Computed values

Formula  Symmetry  System  Theory  Result
hexagonal ZnZrSi  P-62m, no. 189  -  TPSS  average DOS within approximately ±0.2 eV of the Fermi level 0.301 states/eV per atom
cubic OsFeSr2O6  Fm-3m, no. 225  biaxially strained by +3% in the (111) plane, cell otherwise fixed  PBE  highest spin moment of any atom 3.687 Bohr magnetons; E(ε) − E(0) 20.19 meV/atom